## Ta2SrS4O2 (C2, no. 5)
MACE-MPA-0 (machine-learned potential) results
remark: doubtful: the cell and its end members may not have kept one structure
formation energy referenced to the P-31m phases of SrTa2O6 and SrTa2S6: 4.020 meV atom⁻¹